- Ta$_{2}$O$_{5}$-HfO$_{2}$-Al$_{2}$O$_{3}$-ZrO$_{2}$ glass (27.8 mol% Ta$_{2}$O$_{5}$, 22.2 mol% ZrO$_{2}$ and 11.1 mol% Al$_{2}$O$_{3}$, balance HfO$_{2}$): r2SCAN+rVV10 (remark: a learned potential made the glass) harmonic specific heat at 500 K 0.389 kJ/(kg K), harmonic specific heat at 600 K 0.404 kJ/(kg K)
- In$_{0.57}$Ga$_{0.43}$O$_{1.5}$ glass: r2SCAN+rVV10 (remark: a learned potential made the glass) harmonic specific heat at 100 K 0.178 kJ/(kg K), harmonic specific heat at 150 K 0.260 kJ/(kg K), harmonic specific heat at 200 K 0.323 kJ/(kg K), harmonic specific heat at 250 K 0.369 kJ/(kg K), harmonic specific heat at 300 K 0.403 kJ/(kg K), harmonic specific heat at 400 K 0.446 kJ/(kg K)
- amorphous Sn72Al28 oxide: r2SCAN+rVV10 (remark: a learned potential made the glass) harmonic specific heat at 500 K 0.509 kJ/(kg K), harmonic specific heat at 600 K 0.529 kJ/(kg K)
- Si$_{0.9}$Y$_{0.1}$O$_{0.82}$N$_{0.75}$ glass: r2SCAN+rVV10 (remark: a learned potential made the glass) harmonic specific heat at 500 K 0.871 kJ/(kg K), harmonic specific heat at 600 K 0.930 kJ/(kg K)
- amorphous Ta76La24 oxide: r2SCAN+rVV10 (remark: a learned potential made the glass) harmonic specific heat at 500 K 0.349 kJ/(kg K), harmonic specific heat at 600 K 0.361 kJ/(kg K)
- Ge$_{39}$Se$_{27}$S$_{22}$Sb$_{12}$ glass: r2SCAN+rVV10 (remark: a learned potential made the glass) harmonic specific heat at 500 K 0.342 kJ/(kg K), harmonic specific heat at 600 K 0.344 kJ/(kg K)
- non-crystalline Cu$_{64}$P$_{23}$Ti$_{13}$: DFT-r2SCAN (remark: a learned potential made the glass; the alloy has partly unmixed) harmonic specific heat at 500 K 0.448 kJ/(kg K), harmonic specific heat at 600 K 0.452 kJ/(kg K)
- Si–H glass (87.5 at.% Si and 12.5 at.% H, 2.4 g/cc): r2SCAN+rVV10 (remark: a learned potential made the glass) harmonic specific heat at 500 K 0.881 kJ/(kg K), harmonic specific heat at 600 K 0.910 kJ/(kg K)
- Se$_{61}$Ge$_{25}$Sb$_{9}$Te$_{5}$ glass: r2SCAN+rVV10 (remark: a learned potential made the glass) harmonic specific heat at 500 K 0.292 kJ/(kg K), harmonic specific heat at 600 K 0.294 kJ/(kg K)
- amorphous Hf64Sc28Al8 oxynitride with 22% N: r2SCAN+rVV10 (remark: a learned potential made the glass) harmonic specific heat at 100 K 0.128 kJ/(kg K), harmonic specific heat at 150 K 0.196 kJ/(kg K), harmonic specific heat at 200 K 0.249 kJ/(kg K), harmonic specific heat at 250 K 0.290 kJ/(kg K), harmonic specific heat at 300 K 0.319 kJ/(kg K), harmonic specific heat at 400 K 0.357 kJ/(kg K)
- amorphous Al40Si40Ca20 oxide: r2SCAN+rVV10 (remark: a learned potential made the glass) harmonic specific heat at 100 K 0.269 kJ/(kg K), harmonic specific heat at 150 K 0.427 kJ/(kg K), harmonic specific heat at 200 K 0.557 kJ/(kg K), harmonic specific heat at 250 K 0.663 kJ/(kg K), harmonic specific heat at 300 K 0.750 kJ/(kg K), harmonic specific heat at 400 K 0.875 kJ/(kg K)
- PbO-Bi$_{2}$O$_{3}$-BaO-TeO$_{2}$ glass (22.2 mol% TeO$_{2}$, 11.1 mol% Bi$_{2}$O$_{3}$ and 11.1 mol% BaO, balance PbO): r2SCAN+rVV10 (remark: a learned potential made the glass) harmonic specific heat at 100 K 0.144 kJ/(kg K), harmonic specific heat at 150 K 0.181 kJ/(kg K), harmonic specific heat at 200 K 0.207 kJ/(kg K), harmonic specific heat at 250 K 0.225 kJ/(kg K), harmonic specific heat at 300 K 0.238 kJ/(kg K), harmonic specific heat at 400 K 0.253 kJ/(kg K)
- Ta$_{2}$O$_{5}$-TiO$_{2}$-Bi$_{2}$O$_{3}$ glass (38.5 mol% Ta$_{2}$O$_{5}$ and 15.4 mol% Bi$_{2}$O$_{3}$, balance TiO$_{2}$): r2SCAN+rVV10 (remark: a learned potential made the glass) harmonic specific heat at 100 K 0.141 kJ/(kg K), harmonic specific heat at 150 K 0.207 kJ/(kg K), harmonic specific heat at 200 K 0.259 kJ/(kg K), harmonic specific heat at 250 K 0.297 kJ/(kg K), harmonic specific heat at 300 K 0.326 kJ/(kg K), harmonic specific heat at 400 K 0.363 kJ/(kg K)
- non-crystalline Ta$_{56}$Au$_{35}$Ti$_{9}$: DFT-r2SCAN (remark: a learned potential made the glass; some cells are partly ordered) harmonic specific heat at 500 K 0.141 kJ/(kg K), harmonic specific heat at 600 K 0.142 kJ/(kg K)
- amorphous B42C41Si10H7 at 2.721 g/cm³: r2SCAN+rVV10 (remark: a learned potential made the glass; the glass is under strong stress) harmonic specific heat at 500 K 1.37 kJ/(kg K), harmonic specific heat at 600 K 1.52 kJ/(kg K)
- non-crystalline Co$_{65}$B$_{29}$Nb$_{6}$: DFT-r2SCAN (remark: a learned potential made the glass) harmonic specific heat at 100 K 0.208 kJ/(kg K), harmonic specific heat at 150 K 0.306 kJ/(kg K), harmonic specific heat at 200 K 0.370 kJ/(kg K), harmonic specific heat at 250 K 0.412 kJ/(kg K), harmonic specific heat at 300 K 0.440 kJ/(kg K), harmonic specific heat at 400 K 0.474 kJ/(kg K)
- Zn$_{0.79}$Ga$_{0.13}$In$_{0.08}$O$_{1.105}$ glass: r2SCAN+rVV10 (remark: a learned potential made the glass) harmonic specific heat at 100 K 0.228 kJ/(kg K), harmonic specific heat at 150 K 0.322 kJ/(kg K), harmonic specific heat at 200 K 0.392 kJ/(kg K), harmonic specific heat at 250 K 0.443 kJ/(kg K), harmonic specific heat at 300 K 0.479 kJ/(kg K), harmonic specific heat at 400 K 0.523 kJ/(kg K)
- amorphous Co74B14Si7Al5: DFT-r2SCAN (remark: a learned potential made the glass) harmonic specific heat at 500 K 0.488 kJ/(kg K), harmonic specific heat at 600 K 0.496 kJ/(kg K)
- non-crystalline Cu$_{0.75}$Zr$_{0.25}$: DFT-r2SCAN (remark: a learned potential made the glass; some cells are partly ordered) harmonic specific heat at 100 K 0.236 kJ/(kg K), harmonic specific heat at 150 K 0.291 kJ/(kg K), harmonic specific heat at 200 K 0.316 kJ/(kg K), harmonic specific heat at 250 K 0.329 kJ/(kg K), harmonic specific heat at 300 K 0.336 kJ/(kg K), harmonic specific heat at 400 K 0.344 kJ/(kg K)
- non-crystalline Zr$_{51}$P$_{20}$Ta$_{19}$Cu$_{10}$: DFT-r2SCAN (remark: a learned potential made the glass) harmonic specific heat at 500 K 0.260 kJ/(kg K), harmonic specific heat at 600 K 0.262 kJ/(kg K)
- amorphous Si58Al30Zr12 oxynitride with 35% N: r2SCAN+rVV10 (remark: a learned potential made the glass) harmonic specific heat at 500 K 0.867 kJ/(kg K), harmonic specific heat at 600 K 0.921 kJ/(kg K)
- SiO$_{2}$-CaO-P$_{2}$O$_{5}$ glass (34.1 mol% CaO and 9.9 mol% P$_{2}$O$_{5}$, balance SiO$_{2}$): r2SCAN+rVV10 (remark: a learned potential made the glass) harmonic specific heat at 500 K 0.923 kJ/(kg K), harmonic specific heat at 600 K 0.976 kJ/(kg K)
- PbO-BaO-Bi$_{2}$O$_{3}$ glass (37.8 mol% BaO and 8.1 mol% Bi$_{2}$O$_{3}$, balance PbO): r2SCAN+rVV10 (remark: a learned potential made the glass) harmonic specific heat at 500 K 0.247 kJ/(kg K), harmonic specific heat at 600 K 0.250 kJ/(kg K)
- ZrO$_{2}$-HfO$_{2}$-MgO glass (36 mol% HfO$_{2}$ and 19 mol% MgO, balance ZrO$_{2}$): r2SCAN+rVV10 (remark: a learned potential made the glass) harmonic specific heat at 100 K 0.149 kJ/(kg K), harmonic specific heat at 150 K 0.232 kJ/(kg K), harmonic specific heat at 200 K 0.298 kJ/(kg K), harmonic specific heat at 250 K 0.347 kJ/(kg K), harmonic specific heat at 300 K 0.382 kJ/(kg K), harmonic specific heat at 400 K 0.427 kJ/(kg K)